C substituting for Si at the coincidence interface of tetragonal WSi2(110) with Si-terminated 3C-SiC(111), one solute atom per 0.71 nm², matched at 4:9 surface cells, rotated by 0.2°, SiC strained by -1.7% and -2.5%
functional: GGA-PBEsol
remark: not checked against measurements; an idealized interface, with no sites tried inside the SiC; a lower, rearranged form isn't counted
segregation energy at the most stable site, relative to a substitutional site in bulk WSi2 (negative = favorable segregation): -1.34 eV

adlayer of iPr-amd on Ni/Si-terminated NiSi(111), 1.54 nm² cell, iPr-amd: N,N'-diisopropylacetamidinate
functional: optB88-vdW//rev-vdW-DF2
remark: not checked against measurements
ΔE_f per adsorbate at θ = 0.6 nm⁻² (ref. CH4(g), NH3(g), H2(g)): 4.41 eV
ΔE_f per adsorbate at θ = 1.3 nm⁻² (ref. CH4(g), NH3(g), H2(g)): 4.52 eV
ΔE_f per adsorbate at θ = 1.9 nm⁻² (ref. CH4(g), NH3(g), H2(g)): 4.90 eV
ΔE_f per adsorbate at θ = 2.6 nm⁻² (ref. CH4(g), NH3(g), H2(g)): 5.57 eV

α-Al2O3 (space group R-3c), Al interstitial (Al_i), charge +3, atom: O with 5 Al at 1.85 to 2.15 Å, 1.9 Å from the defect
functional: r²SCAN ΔSCF
remark: such values missed their lab check
ΔBE(O 1s) vs. defect-free bulk: 1.95 eV
initial-state component of the oxygen 1s XPS chemical shift, referenced to the defect-free host: 2.09 eV
screening contribution to the O 1s binding-energy shift with respect to the pristine crystal: -0.14 eV

Si-I, Al–B defect pair (Al_Si–B_Si), charge -1, spin 1/2, about C3v symmetry, nucleus: Si with 4 Si at 2.36 to 2.40 Å, 3.61 Å from the atom with the most spin, mean of 3 alike
functional: HSE06
remark: probably depends on the cell's size; the isotropic part lacks core polarization
Fermi-contact hyperfine coupling a for silicon-29: -21.7 MHz
anisotropic HF interaction constant b for ²⁹Si (defined by A∥ = a + 2b): -6.86 MHz

decomposition of surface-bound CH3CH2CH2 to surface-bound CH3CH2CH and hydrogen adatom on Pt(111)
functional: rev-vdW-DF2
remark: not checked against measurements
reaction energy E_rxn, non-interacting separate adsorbates: -0.05 eV

fcc Cu
functional: TASK
remark: not checked against measurements
ballistic conductance per unit area across the (001) plane: 1.10 ×10¹⁵ S/m²
ballistic conductance per unit area across the (110) plane: 1.17 ×10¹⁵ S/m²
ballistic conductance per unit area across the (111) plane: 1.12 ×10¹⁵ S/m²
orientation-averaged ballistic conductance per unit area: 1.14 ×10¹⁵ S/m²

the gas-phase dissociation AlH2(NHMe)⁻ → AlH(NHMe)⁻ + H
functional: ωB97M-V//ωB97X-D3(BJ)
remark: not checked against measurements; the ion is at best metastable
dissociation energy D_0: 2.40 eV

reaction AlCpCl2* → AlCl2* + (Cp)* on Al/Ir-terminated IrAl(110)
functional: RPBE//rev-vdW-DF2
E_TS − E_IS, with the adsorbed reactant as initial state: 0.81 eV
E_a,app (from the gas-phase reactant): -0.52 eV

wurtzite GaN with Sc on 8.33% of the cation sites, (0001) film at +3% biaxial strain, one quasi-random Ga44Sc4N48 cell
functional: r²SCAN+rVV10
remark: not checked against measurements
cell parameter a: 3.302 Å
c-axis length: 5.092 Å

3C-SiC (space group F-43m), B on C's site next to a vacancy of C, in its lowest form at each charge
functional: HSE06
remark: not checked against measurements
ΔE_f (q = 0) at a hydrostatic volume change ΔV/V_0 = -1.5%: 62 meV
ΔE_f (q = 0) at a hydrostatic volume change ΔV/V_0 = +1.5%: -74 meV
strain-induced change in formation energy of the defect in charge state 0, most favourable orientation, (001) biaxial strain of -2%: -273 meV
strain-induced change in formation energy of the defect in charge state 0, most favourable orientation, (001) biaxial strain of +2%: -306 meV
strain-induced shift in formation energy for the lowest-energy defect orientation, uniaxial stress along [110], -1% strain, q = 0: -73 meV
strain-induced shift in formation energy for the lowest-energy defect orientation, uniaxial stress along [110], +1% strain, q = 0: -88 meV

alpha-cristobalite SiO2 (101) surface carrying 4.9 × 10¹⁴ single silanols/cm², band of the O-H stretch of hydrogen-bonded OH bonded to Si (one mode per cell) at the reacting site after the step O-HfCl3* + NH3 → O-HfCl2(NH2)* + HCl (earlier: HfCl4 binds at O-H and loses Cl as HCl), 1.6 nm² cell
functional: rev-vdW-DF2
remark: the product may have lower forms
mean length of the bonds involved in the stretch: 1.010 Å

polar orthorhombic (Pca21) ZrO2 with Y on 3.12% of the cation sites, Ga on 3.12% of the cation sites and compensating vacancies on 1.56% of the O sites, stress-free, one quasi-random Zr30YGaO63 cell
functional: GGA-PBEsol
remark: not checked against measurements
cell parameter a: 5.249 Å
lattice parameter b: 5.057 Å
c-axis length: 5.083 Å

amorphous HfO2 surface with an OH density of 6.7 nm⁻², reaction C6H11O* + H2O → C6H12O + OH* at a full inhibitor layer of 3-hexyne (bound by hexyne + H* → C6H11*; 2.5 per nm²), 1.19 nm² cell, gas at 10 Pa
functional: transition-state theory on optB88-vdW//r²SCAN+rVV10
remark: r2SCAN+rVV10 missed its lab check on layers' densities and losses; one patch of a glass that a learned potential made
log10 of the site-normalised net rate (s⁻¹) at 150 °C, parallel reactions not considered: -1.4
log10 of the site-normalised net rate (s⁻¹) at 250 °C, parallel reactions not considered: 0.1
log10 of the site-normalised net rate (s⁻¹) at 350 °C, parallel reactions not considered: 1.0
log10 of the site-normalised net rate (s⁻¹) at 450 °C, parallel reactions not considered: 1.3

Ni2Al3 intermetallic (space group P-3m1), H_i migration, at the highest saddle for diffusion within the (001) plane, H next to 3 Ni and 2 Al
functional: r²SCAN
vibrational quantum of H for the lower of two modes orthogonal to the reaction coordinate (rigid host): 129 meV
higher vibrational energy ħω of H perpendicular to the migration path (host atoms fixed): 225 meV

a-In–Ga–Zn–O with cation ratio In:Ga:Zn = 5:1:3, O atom (bonded to 2 In, 1 Ga and 1 Zn; 3.76 Å from the defect) at interstitial H (charge -1; as H on metal; nearest metals In at 1.8 Å, Zn at 1.9 Å, In at 2.3 Å, Ga at 2.5 Å and Zn at 3.4 Å)
functional: r²SCAN
remark: not checked against measurements; a learned potential made the glass; usually not the lowest form at this charge; without the cell's charged background, about 0.2 eV higher per unit of positive charge; with the core hole its sign may differ
O 1s binding energy shift in the initial-state approximation, relative to the O mean in the pristine film: 0.18 eV
initial-state oxygen 1s core-electron binding energy minus that of the same atom without the defect: -0.22 eV

Ti(N(CH3)2)2Cl adsorbed on Si-terminated C49-TiSi2(021) (axes a < c < b)
functional: rev-vdW-DF2
net adsorbate charge (Bader partitioning of the electron density): -0.56 e
adsorbate-induced work function change, one adsorbate per 1.36 nm²: -0.58 eV
highest harmonic vibrational frequency of the adsorbate: 3033 cm-1

D022 Al3Ti (space group I4/mmm)
functional: rev-vdW-DF2
E_form: -0.40 eV atom⁻¹
experimental value: formation enthalpy -142.26 kJ/mol (298 K)

non-crystalline In-Ga oxide of metal composition In:Ga = 3:1, In atom (bonded to 6 O; 3.19 Å from the defect) at an O vacancy holding one H (charge -1; as H on metal; the missing O was bonded to 1 In and 2 Ga; nearest metals Ga at 1.7 Å, Ga at 1.9 Å, In at 2.0 Å, In at 3.2 Å and Ga at 3.2 Å)
functional: r²SCAN
remark: not checked against measurements; a learned potential made the glass; it may ionize in a larger cell; metals trap two of the electrons, and in HSE06 such forms are almost never as stable as charge +1; without the cell's charged background, about 0.2 eV higher per unit of positive charge; with the core hole its sign may differ
In 1s binding energy shift in the initial-state approximation, relative to the In mean in the pristine film: 0.27 eV
initial-state indium 1s core-electron binding energy minus that of the same atom without the defect: 0.01 eV

gaseous PdBr2, name: palladium dibromide
functional: B2GP-PLYP-D3(BJ)//ωB97X-D3(BJ)
S–T gap E_triplet − E_singlet (without ZPVE): 0.36 eV

AlH(N(CH3)2) adsorbed at the Al/Sc-terminated (111) face of Al3Sc
functional: RPBE//rev-vdW-DF2
remark: the same calculation in rev-vdW-DF2 missed its lab check
formation energy referenced to solid Al and gas-phase CH4, NH3 and H2: 1.80 eV

CH3CHC(O)CHCHCHCH/Rh(111)
functional: rev-vdW-DF2
remark: this method missed its lab check
ΔE_form with CH4, H2O and H2 gases as the energy reference: 5.50 eV

pristine (100) surface of TiN, reaction GaMe3 → C3H8Ga* + H* (by C-H scission, with the H going to the surface's N; GaMe3 = trimethylgallium), 1.16 nm² cell, gas at 10 Pa
functional: transition-state theory on rev-vdW-DF2//r²SCAN+rVV10
remark: this method missed its lab check on sticking probabilities; with estimated vibrations
log10(k/s⁻¹) from the adsorbed state at 250 °C: 1.5

an extra O atom in amorphous Ta50Si20N30, in one cell, at the most stable site, with nearby atoms Ta 2.04, Ta 2.13, Ta 2.22, Ta 2.43 Å away, without zero-point energy
functional: r²SCAN
remark: not checked against measurements; the glass itself settled at a site, which makes this unsure; a learned potential made the glass
energy of solution per solute atom at the most favorable site with respect to gas-phase triplet O2: -3.26 eV

hydroxylated wurtzite ZnO(0001), with 5.6 bridging OH per nm², reaction MoO2Cl2 → MoO2Cl* + Cl*, 1.08 nm² cell
functional: ωB97M-V//r²SCAN+rVV10
remark: r2SCAN+rVV10 missed its lab check on barriers; a higher saddle may lie on the way; a lower path may exist; other bonds change too; the polar slab has an unscreened field
apparent barrier (transition state vs. separated reactants): -3.34 eV

AlN(10-10), with one F on each top Al and one H on each top N, surface F atom (bonded to Al, and to Hf of the adsorbate; level with the adsorbate-free surface's top heavy atom; one of 2 alike) beside intact adsorbed HfCl4, coverage 1.08 per nm²
functional: r²SCAN+rVV10
length of the F–Al bond: 1.71 Å
fluorine–hafnium bond distance to the adsorbate: 2.31 Å

non-crystalline In-Zn oxide of metal composition In:Zn = 5:1, O atom (bonded to 4 In; 2.63 Å from the defect) at interstitial H (charge -1; as a hydroxyl; nearest metals In at 2.4 Å, In at 2.6 Å, In at 2.6 Å, In at 2.9 Å and In at 3.0 Å)
functional: HSE06 on r²SCAN geometries
remark: such values missed their lab check; a learned potential made the glass; it may ionize in a larger cell; metals trap two of the electrons, and in HSE06 such forms are almost never as stable as charge +1; includes a lasting rearrangement of the glass
¹⁷O NMR quadrupolar coupling parameter C_Q: -2.75 MHz

reaction (Cp)* → CHCHCHCHCH* on Al/Rh-terminated RhAl(110)
functional: RPBE//rev-vdW-DF2
remark: not checked against measurements
reaction energy E_rxn, non-interacting separate adsorbates: 1.18 eV

FeCl2(CO)3 → FeCl2(CO)2 + CO (gas phase)
functional: ωB97M-V//ωB97X-D3(BJ)
remark: not checked against measurements; a ground state's spin is unsure
bond dissociation energy at 0 K: 0.17 eV

diamond-cubic Ge, As_i migration, path: the lowest for long-range travel, charge +1
functional: GGA-PBEsol
diffusion barrier: 0.09 eV

reaction Ru(CH2CHCHCH2)(PhEt)* → Ru(CH2CHCHCH)(PhEt)* + H* on Ru(0001) precovered with 10.1 H per nm², 1.59 nm² cell, PhEt: ethylbenzene
functional: r²SCAN+rVV10//rev-vdW-DF2
remark: the same calculation in rev-vdW-DF2 missed its lab check on clean surfaces' barriers; the barrier may be far too high, as the path may not begin at the reactant's lowest pose; the search may have missed a lower arrangement of the layer
E_TS − E_IS, with the adsorbed reactant as initial state: 1.05 eV
E_a,app (from the gas-phase reactant): -2.24 eV
ΔΔE_TS (covered − clean, each vs. gas phase): 1.24 eV

single Co adatom on clean GaAs(110)
functional: transition-state theory on r²SCAN+rVV10
remark: this method missed its lab check on barriers; it lies within the top layers, so is no ordinary adatom; assumes that the spin changes freely along the path
per-path rate constant for hopping in the lowest-barrier direction at 25 °C: 33000 s⁻¹
per-path rate constant for hopping in the lowest-barrier direction at 100 °C: 1.3e+06 s⁻¹
per-path rate constant for hopping in the lowest-barrier direction at 250 °C: 9.2e+07 s⁻¹
per-path rate constant for hopping in the lowest-barrier direction at 400 °C: 9.6e+08 s⁻¹

Hf-doped BaTiO3 perovskite (4 Hf replacing Ti per 8 f.u.), one quasi-random cell, stress-free, space group Cc, pseudocubic axes a ≤ b ≤ c, single domain at 0 K and fixed strain
functional: GGA-PBEsol
remark: the same calculation in r2SCAN+rVV10 missed its lab check; the cell is polar, so this may be a frozen ferroelectric's response
minimum principal static relative permittivity: 56.4
middle eigenvalue of the static dielectric tensor: 63.0
largest principal static dielectric constant: 65.3